Simulation summary

When face-centered cubic Ir ((110) biaxial strain, ε = +3%) is calculated with PET-OMAD-S (machine-learned potential), the E_strained − E_unstrained is 57.88 meV/atom and the ⟨σ∥⟩ (tension positive) is 20.80 GPa. When SrSnO3 (space group Imma) ((100) biaxial strain, ε = -2%) is calculated with rigid-ion Morse (force field), the E_strained − E_unstrained is 10.72 meV/atom and the ⟨σ∥⟩ (tension positive) is -6.623 GPa. We ran MACE-MPA-0 (machine-learned potential) on Pd3S (space group Cmcm) ((010) biaxial strain, ε = +2%) and found that its E_strained − E_unstrained is 5.108 meV/atom and its ⟨σ∥⟩ (tension positive) is 2.465 GPa. When Ca2LaInS4 (space group P2/m) (+2.4% biaxial strain in the (001) plane) is calculated with GGA-PBEsol, the E_strained − E_unstrained is 5.721 meV/atom and the ⟨σ∥⟩ (tension positive) is 1.555 GPa. We ran EAM (force field) on PtAgCuAl (space group Pmmm) ((001) biaxial strain, ε = -0.8%) (remark: doubtful: it relaxed to a cell whose proportions differ from the given one's by over 8%) and found that its E_strained − E_unstrained is 0.891 meV/atom and its ⟨σ∥⟩ (tension positive) is -1.234 GPa. We ran MACE-MPA-0 (machine-learned potential) on SrNiCuSi (space group P63mc) (+1.6% uniaxial strain along [11-20], other dimensions held) and found that its E_strained − E_unstrained is 2.538 meV/atom and its stress along the uniaxial loading direction (positive for tension) is 2.579 GPa. We ran MACE-MPA-0 (machine-learned potential) on Pt2SnGeSe2 (space group P2_1) (-4.5% (001) biaxial strain, out-of-plane dimension fixed) and found that its E_strained − E_unstrained is 81.48 meV/atom and its ⟨σ∥⟩ (tension positive) is -16.73 GPa. We ran PET-OMat-S (machine-learned potential) on BaCuAg2In (space group I4mm) (+3% uniaxial strain along [001], other dimensions held) and found that its E_strained − E_unstrained is 3.450 meV/atom and its stress along the uniaxial loading direction (positive for tension) is 1.434 GPa. We ran optPBE-vdW on PdSe2 (space group P21/c) (-3% biaxial strain in the (010) plane) and found that its E_strained − E_unstrained is 13.30 meV/atom and its ⟨σ∥⟩ (tension positive) is -3.126 GPa. When CB4Cl6O (space group R3m) (+1.5% shear strain between [11-20] and [0001]) is calculated with rVV10, the E_strained − E_unstrained is 0.065 meV/atom and the tangential stress is 0.066 GPa. When ordered Mo0.5W0.5O3 (space group P4mm) (uniaxial strain ε = -0.8% along [110]) is calculated with SevenNet-l3i5 (machine-learned potential), the E_strained − E_unstrained is 1.252 meV/atom and the stress along the uniaxial loading direction (positive for tension) is -3.457 GPa. When Cr3Al2B2 (space group Cmmm) (+2% (001) biaxial strain, out-of-plane dimension fixed) is calculated with PET-OMat-S (machine-learned potential) (remark: not the ground state), the E_strained − E_unstrained is 11.13 meV/atom and the ⟨σ∥⟩ (tension positive) is 7.891 GPa.